Within r2SCAN, orthorhombic Ni₂Pb₃Bi₄ (Pmn2₁) is found to have a shear modulus of 8 GPa and a Young's modulus of 22 GPa.

Within r2SCAN, Nb2CoAl3 (R-3m) is found to have a magnetic moment of 0.00 μB per atom.

Within r2SCAN+U (on a learned potential's structures, which DFT didn't relax again where its forces were small, with any size correction from that potential's own relaxations), NaLa2SbO6 (P21/c) (ion: Cu, by: interstitial, directions: 1) is found to have a migration barrier for interstitial Cu along the easiest path of 0.71 eV.

triclinic NiV₂O₆ was studied in r2SCAN+U, where its formation energy equals -2.11 eV per atom.

Within r2SCAN, Na2GaAlS4 (I-42m) is found to have a volume of 20.0 Å³ per atom.

Within r2SCAN, tetragonal HfPt₅Al (P4/mmm) is found to have a mean energy of a set of vacancies of 1.69 eV.

zinc-blende GaAs (F-43m) was studied in r2SCAN, where its density equals 5.27 g/cm³, its energy above competing phases equals -451 meV/atom and its cohesive energy equals 3.30 eV/atom. When it is measured, the density is 5.3 g/cm³ (298 K) and the cohesive energy is 155 kcal/mol, or 3.36 eV per atom (zincblende).

tetragonal SrAgAlGe₂ (I-4m2) was studied in r2SCAN, where its volume equals 21.4 Å³ per atom.

Within r2SCAN+rVV10, orthorhombic Mo₂Te₃Se (Cmce) is found to have a bulk modulus of 40 GPa.

the (01-1) triclinic LaAlI₆ surface (P-1) was studied in r2SCAN (remark: perhaps lowered by a distortion), where its surface energy equals 0.07 J/m².

CsBaCa2SnSb (P4/nmm) was studied in r2SCAN+rVV10, where its shear modulus equals 12 GPa and its Young's modulus equals 31 GPa.

Within r2SCAN, cubic ZnTa₂N₄ (Fd-3m) is found to have a magnetic moment of 0.00 μB per atom.

Within r2SCAN, LaCo2Ga5 (P4/mmm) is found to have a formation energy of -0.33 eV per atom.

Within r2SCAN, the (001) tetragonal Ba₂IrO₄ surface (I4/mmm) is found to have a work function of 1.91 eV.

Within r2SCAN, hexagonal Ta₂Ge₂C (P6₃/mmc) is found to have a formation energy of -0.31 eV per atom.

Within r2SCAN, tetragonal In₂P₃N₇ (P-42₁m) is found to have a formation energy of -0.41 eV per atom.

orthorhombic Mn₄GeS₈ (F222) was studied in r2SCAN, where its largest atomic moment equals 3.44 μB, its magnetisation equals 0.00 T and its lead of parallel spins over the best other order equals -54 meV per magnetic atom.

The (11-22) surface of PtMo2N3 (P-6m2) was studied in r2SCAN, where its surface energy equals 2.46 J/m².

Within HSE06+D3, rhombohedral ScSBr (R3m) is found to have a calculated band gap of 3.40 eV.

Pt2Bi3 (R-3) was studied in r2SCAN, where its bulk modulus equals 69 GPa.

Pt4Ag3Au5 (P-62m) was studied in r2SCAN, where its formation energy equals 0.00 eV per atom.

monoclinic FeSbO₃ (P2₁/c) was studied in r2SCAN+U, where its magnetic moment equals 0.00 μB per atom.

Within r2SCAN, monoclinic Cd₂InGaGe₂N₆ (P2₁) is found to have a bulk modulus of 163 GPa.

Within r2SCAN+U, spinel Co₂SiO₄ is found to have a shear modulus of 90 GPa and a Young's modulus of 236 GPa. In experiments on Co2SiO4 (phase not stated), the shear modulus is 62 GPa (300 K, isotropic average).

orthorhombic HfTa₂C₂ (Fddd) was studied in r2SCAN, where its density equals 13.92 g/cm³, its energy above competing phases equals 112 meV/atom, its cohesive energy equals 8.25 eV/atom and its states at Fermi level equals 0.46 per eV per atom.

Within r2SCAN, the (10-17) surface of Sc3Ni7B2 (R-3m) (no spin) is found to have a surface energy of 2.18 J/m².

Within r2SCAN, rock salt ScN is found to have a density of 4.30 g/cm³, an energy above competing phases of -280 meV/atom and a cohesive energy of 6.59 eV/atom. In the lab, ScN (Fm-3m) shows a density of 4.21 g/cm³ (B1) and a cohesive energy of 6.7 eV per atom (rock-salt).

Within r2SCAN+U, orthorhombic Cs₃MoO₅ (Ibam) (remark: the magnetic order is undecided) is found to have a magnetic moment of 0.11 μB per atom.

rhombohedral HfZrAl₂C₂N₂ (R-3m) was studied in r2SCAN, where its calculated least direct gap equals 1.02 eV.

orthorhombic AgHgVO₄ (Pnma) was studied in r2SCAN, where its bulk modulus equals 42 GPa.

Within HSE06+D3, rhombohedral Pb₂Sb₃O₉Cl (R-3) is found to have a calculated least direct gap of 3.99 eV, a calculated band gap with spin-orbit coupling of 3.43 eV, a density of 6.52 g/cm³ and an energy above competing phases of 21 meV/atom.

orthorhombic Be₅TiN₄ (Pnnm) was studied in r2SCAN, where its shear modulus equals 188 GPa and its Young's modulus equals 443 GPa.